Computed values

monoclinic PdV2O6 (C2/c, No. 15) by r2SCAN shifted to the HSE06 gap => refractive index at long wavelengths 2.37, electronic permittivity 5.62, refractive index at 589 nm 2.58, birefringence at long wavelengths 0.408, birefringence at 589 nm 0.536, onset of direct absorption at 1 per μm 2.57 eV
rhombohedral Rb6CaI8 (R-3, No. 148) by r2SCAN+rVV10 shifted to the HSE06 gap => onset of direct absorption at 1 per μm 4.79 eV, theoretical onset above band gap 0.05 eV, onset of direct absorption at 10 per μm 5.39 eV, direct absorption at 589 nm 0.00 per μm, efficiency of an ideal solar cell 0.5 μm thick by direct absorption 0.0 %
cubic PdHg (P213, No. 198) by r2SCAN => electrons per atom (filled shells, Pd 4d) 9.6, band centre from the Fermi level (filled shells, Pd 4d) -2.34 eV, electrons per atom (filled shells, Hg 5d) 9.9, band centre from the Fermi level (filled shells, Hg 5d) -7.49 eV
MnGe2 (C2/m) by r2SCAN => nearest neighbours (Mn–Ge) 2.51 Å
orthorhombic Eu3FeO6 (Cmc21, No. 36) by r2SCAN+U => nearest neighbours (Fe–O) 1.88 Å, nearest neighbours (Eu–O) 2.24 Å
Y2NiAlO6 (P21/c) by r2SCAN+U => electrons per atom (filled shells, O 2p) 5.0, band centre from the valence band top (filled shells, O 2p) -2.54 eV
monoclinic K2PaNp2Se6 (C2/m, No. 12) by HSE06 => theoretical band gap 2.1 eV
tetragonal Sc4Mg3Ag (P4/mmm, No. 123) by r2SCAN => interband ε2 (3 eV) 6.8, interband ε2 (5 eV) 6.6